Computed values

At the HSE level, O vacancy decorated with 2 H atoms near the amorphous Al2O3/amorphous SiO2 interface (5.2 angstroms inside the Al2O3 (amorphous) from interface 1) (remark: one site in one model; the passivant doesn't stay bonded at the defect; includes a wider rearrangement of the stack; an unsure charge correction; this method missed its lab check) shows a (+4/+2) charge transition level above the VBM of amorphous Al2O3 of 2.36 eV.